Simulation summary

| formula | space group | case | method | remark | result |
|---|---|---|---|---|---|
| Ta2N | P-31m | r2SCAN structure | r2SCAN + Boltzmann transport with a constant mean free path | this method missed its lab check; the bands' parts of the mean Hall coefficient nearly cancel, so unequal scattering could change even its sign; so anisotropic that a polycrystal's value can lie far from the mean | initial slope dρ_H/dB of the ordinary Hall resistivity for B ∥ a at 295 K (negative if electron-like) -0.465 ×10⁻¹⁰ m³/C; low-field ordinary Hall coefficient R_H at 295 K for B ∥ c 0.719 ×10⁻¹⁰ m³/C; direction-averaged ordinary low-field Hall coefficient R_H at 295 K (negative for electrons) -0.070 ×10⁻¹⁰ m³/C |
| Hf(OMe)4 adsorbed on β-Si3N4(0001) with 6.0 NH2 and 6.0 NH per nm² | - | molecularly adsorbed at 0.67 per nm² | r2SCAN+rVV10 | - | shortest adsorbate–surface Hf–N distance 2.34 Å; closest H···O hydrogen-bonding contact, surface N-H as donor 2.00 Å; largest Δd(Hf-O) on adsorption 0.081 Å; largest Δd(C-O) on adsorption 0.017 Å |
| one Au atom on free-standing pristine monolayer 1T-HfSe2 | - | where it lands | r2SCAN+rVV10 | the spin state depends on the k-mesh | Hirshfeld magnetic moment of Au 0.02 μB; net spin magnetization 1 μB |
| gas-phase reaction SiH2I2 + N2H4 → SiHI2NHNH2 + H2 | - | - | PW6B95-D3(BJ)//ωB97X-D3(BJ) | the same calculation in ωB97M-V missed its lab check on activation energies | singlet TS enthalpy relative to isolated reactants (T = 298 K) 123.5 kJ/mol |